DFT results

Ge2 O8 Ti1 Zr1 [Cm, No. 8], neutral oxygen vacancy (V_O) (site 2 of 8), 36 atoms per supercell | PBEsol | calculated largest eigenvalue gap in the neighborhood of the Fermi level 2.040 eV | calculated energy separation between the highest filled and lowest empty states 2.040 eV
Ni1 Pt1 Si2 Ti2 [R3m, No. 160], neutral titanium vacancy (V_Ti) (10-fold site), 24-atom supercell, referenced to the pure elements | r2SCAN | ΔE_f 4.8 eV
chalcopyrite silver gallium telluride, molybdenum atom occupying a silver lattice site (Mo_Ag), substituted fraction x = 1/8 | r2SCAN | substitution energy 3.1 eV
Pt1 Zn2 Zr1 [F4̄3m, No. 216] | PBEsol | average DOS within approximately ±0.4 eV of the Fermi level 0.393 states/eV per atom
ordered SnS₀.₅Se₁.₅ [Pmn2₁, No. 31], 2D slab, 2-layer | PET-OMat-S+D3(BJ) (machine-learned potential) | cleaving energy 0.4 J/m2
Be2 Cu4 Ge1 S8 Sn1 [C2, No. 5] | HSE06 | strong-absorption edge at α = 10 × 10⁴ cm⁻¹ 2.624 eV | reflectivity at 589 nm 25.57 % | real refractive index (589 nm) 3.045 | optical constant k at λ = 589 nm 0.028 | real refractive index (193 nm) 2.415 | optical constant k at λ = 193 nm 1.615
2H β-CuCNS, mercury atom occupying a copper lattice site (Hg_Cu), substituted fraction x = 1/8 | r²SCAN+rVV10 | calculated energy separation between the highest filled and lowest empty states 0.000 eV
Cd3 Hg3 S5 Te1 [P3m1, No. 156], neutral mercury vacancy (V_Hg) (site 3 of 3), 36 atoms per supercell | HSE06 | calculated largest eigenvalue gap in the neighborhood of the Fermi level 0.529 eV | calculated energy separation between the highest filled and lowest empty states 0.000 eV